Task: estimate the SCAN result for MgLi2SiTe4 (No. 121).
Answer: E_form -0.69 eV per atom

Task: estimate the vdW-DF3-opt2 result for C6H10N4O (No. 2) (at 0.5 GPa).
Answer: calculated band gap 3.81 eV

Q: What does WC give for FeCo2Ni9 (No. 123) (at 4 GPa)?
A: The density of states within about 0.4 eV of the Fermi energy is 1.222 states/eV per atom, the spin polarization near the Fermi level is -70.58 % and the maximum local spin moment is 2.857 μB.

Q: What does PBEsol+U give for BaMn2F6 (No. 162)?
A: The maximum local spin moment is 4.675 μB.

Task: estimate the DFT (PBEsol) result for ZrNbInC (P-3m1).
Answer: stiffness matrix element C33 257.2 GPa, stiffness matrix element C44 97.63 GPa, Poisson's ratio (Hill) 0.229, longitudinal acoustic velocity (polycrystalline average) 6.020 km s⁻¹, polycrystalline shear wave velocity 3.570 km s⁻¹ and Debye temperature derived from elastic moduli 461.0 K

Task: estimate the PET-OMat-S (machine-learned potential) result for MnPtNiGa (No. 216).
Answer: lowest optical phonon frequency at Γ (imaginary shown as negative) 103.9 cm^-1

Q: What does r2SCAN+rVV10 give for C3H3BrN2O3 (No. 11) (at 6 GPa)?
A: The calculated band gap is 2.84 eV.

Q: What does DFT (r2SCAN) give for CaNi2As2 (No. 129) (-4.5% biaxial strain in the (001) plane, other dimensions held)?
A: The mean nearest-neighbour distance is 2.441 Å, the minimum distance from Ni to its nearest neighbors is 2.278 Å and the longest Ni–neighbour distance in the first coordination sphere is 2.344 Å.

Q: What does hybrid DFT (HSE06) give for Ba2ZrO2Se2 (No. 139)?
A: The stiffness matrix element C33 is 84.79 GPa, the stiffness matrix element C44 is 25.30 GPa, the Poisson's ratio (Hill) is 0.242, the longitudinal acoustic velocity (polycrystalline average) is 4.555 km s⁻¹, the polycrystalline shear wave velocity is 2.658 km s⁻¹ and the Debye temperature derived from elastic moduli is 311.4 K.

Q: What does hybrid DFT (HSE06) give for zinc aluminate spinel (+1% uniaxial strain along [110], other dimensions held) (remark: doubtful)?
A: The hole effective mass (harmonic mean over directions) is 1.104 m_0.

Task: estimate the MACE-MPA-0 (machine-learned potential) result for tetragonal zirconium oxide (+0.75% shear strain between [100] and [001]).
Answer: elastic strain energy -0.009 meV per atom and shearing stress -0.028 GPa

Task: estimate the hybrid DFT (HSE06) result for ZnSnSe3 (R-3) (remark: doubtful: it relaxed to a cell whose proportions differ from the given one's by over 8%).
Answer: effective mass of electrons 0.13 m_0